Formula; Space group; Method; CBM effective mass [m₀]
Bi4Te3Se3; Cm; r²SCAN+rVV10; 0.16
rubidium chromium chloride (RbCrCl3); C2/c; r²SCAN+U+rVV10; 6.30
MnMgCaO4F; C2/c; r²SCAN+U; 3.10
CsSrHoCl6; P312; r²SCAN+rVV10; 4.00
C10H16ClN2S4Sb; P-1; r²SCAN+rVV10; 2.50
cesium lanthanum plutonium sulfide (Cs3La2PuS6); C2/m; r²SCAN+rVV10; 30.00
AcHAt2; R3m; r²SCAN+rVV10; 0.54
strontium lanthanum tin oxide (SrLa2SnO6); R-3; r2SCAN; 0.57
Ca3SiO; Imma; r2SCAN; 0.14
lead platinum bromide (Pb2PtBr8); C2/m; r²SCAN+rVV10; 1.30
Fr2LiEuCl6; Fm-3m; r²SCAN+rVV10; 5.50
K3DyY2S6; C2/m; r²SCAN+rVV10; 0.56
Ta-Ir-Cu-Ga compound TaIrCuGa; F-43m; r2SCAN; 1.50
Er2OBr3; C2/m; r²SCAN+rVV10; 1.30
gadolinium silver oxide (Gd3AgO6); P-1; r2SCAN; 1.70
C26H32Cl2MnN4O2; P-1; r²SCAN+rVV10; 5.40
promethium plutonium oxide (PmPuO4); R-3m; r2SCAN; 5.50
bismuth magnesium telluride (Bi4MgTe7); P-3m1; r²SCAN+rVV10; 0.26
rubidium neodymium fluoride (RbNdF4); Pnma; r2SCAN; 0.66
CaAl2O4; P63; r2SCAN; 0.45
C10H10N4; P-1; r²SCAN+rVV10; 3.90
YTa3Se6; P6322; r2SCAN; 0.70
silver uranium tungsten oxide (Ag2UW2O10); Pnma; r2SCAN; 13.00
C12H14N2O3; P-1; r²SCAN+rVV10; 11.00